Simulation summary

NbMg2B6 (P6/mmm) | isotropic Eliashberg theory in r²SCAN | isotropic Eliashberg T_c 2.3 K
NbTi7N8 (Fm-3m) | isotropic Eliashberg theory in r²SCAN | isotropic Eliashberg T_c 18.3 K
AlB2-type NbB2 (P6/mmm) | isotropic Eliashberg theory in PBEsol | isotropic Eliashberg T_c 8.6 K [observed: superconducting temperature = 5.2 K (conflicting reports)]
MAX-phase InZr2N | isotropic Eliashberg theory in r²SCAN | isotropic Eliashberg T_c 0.5 K
V3Nb2Ge (P63/mmc) | isotropic Eliashberg theory in r²SCAN | isotropic Eliashberg T_c 11.4 K
Mo3C2 (R-3c) | isotropic Eliashberg theory in r²SCAN | isotropic Eliashberg T_c 25.2 K [observed: Mo3C2 (complex hexagonal, P63/mmc): superconducting temperature = 8 K (transition midpoint)]
Cu7Ni (Fm-3m) | isotropic Eliashberg theory in r²SCAN | isotropic Eliashberg T_c 0.0 K
Zr2ScN3 (P-3m1) | isotropic Eliashberg theory in PBEsol | isotropic Eliashberg T_c 4.7 K